DFT results

According to rev-vdW-DF2, In₂AlPAs₂ in Imm2, No. 44 (remark: doubtful: the gap is so narrow that the bands may be inverted) has an orientationally averaged effective hole mass (harmonic average) of 0.066 mₑ.
According to LDA, PbGe₃ in R3m, No. 160 has an average DOS within approximately ±0.2 eV of the Fermi level of 0.151 states/eV per atom and an average Fermi velocity of 6.393 10⁵ m/s.
At the rev-vdW-DF2 level, hcp ruthenium metal in P6₃/mmc, No. 194 (+1.5% biaxial strain in the (0001) plane) (remark: without LO-TO splitting) shows a highest Γ-point phonon frequency of 264 cm⁻¹.
At the r2SCAN+rVV10 level, PdCd₃ in Pm3̄m, No. 221 (remark: without LO-TO splitting) shows a highest Γ-point phonon frequency of 160 cm⁻¹.
According to PET-OMAD-S (machine-learned potential), AgCu₅Sn₆ in P3̄m1, No. 164 has a cell volume per atom of 18.9 Å³/atom.
According to SevenNet-0 (machine-learned potential), Zr₂GeO₆ in P3̄m1, No. 164 has a ΔEf of -2.54 eV atom⁻¹.
According to PBEsol, YAg₂ in P6/mmm, No. 191 has an elastic constant C13 of 49.95 GPa, an elastic constant C33 of 77.96 GPa, an elastic constant C44 of 24.28 GPa, an isotropic Poisson ratio (VRH) of 0.361, a polycrystalline longitudinal sound velocity of 3.668 km/s and an isotropic aggregate VS of 1.711 km/s.
Experimentally, unstrained Sn2Pd (phase not stated) has a band gap of 0 eV (a metal, no gap). According to optB88-vdW, Sn₂Pd in I4/mmm, No. 139 (on the lattice of Bi2Pd) has a calculated E_gap of 0.00 eV.
At the PBE level, Mg₂HfGeO₆ in R3, No. 146 shows an isotropic shear modulus μ (Hill approximation) of 79.25 GPa, a Hill Young's modulus EH of 201.5 GPa, an elastic constant C11 of 296.0 GPa, an elastic constant C12 of 124.8 GPa and an elastic constant C13 of 71.17 GPa.
At the PBE+U level, Cs₂Fe₂As₂O₉ in P1̄, No. 2 shows a highest spin moment of any atom of 4.190 Bohr magnetons.
At the SCAN level, nickel monohydride in P4₂/mmc, No. 131 shows an average DOS within approximately ±0.2 eV of the Fermi level of 0.434 states/eV per atom and an average Fermi velocity of 3.795 10⁵ m/s.
According to r2SCAN, TiW₂NbO₈ in Pmmm, No. 47 (+3% uniaxial strain along [010]) has an average DOS within approximately ±0.4 eV of the Fermi level of 0.447 states/eV per atom, a strain energy per atom of 14.65 meV atom⁻¹ and an axial stress under uniaxial loading (tensile positive) of 14.30 GPa.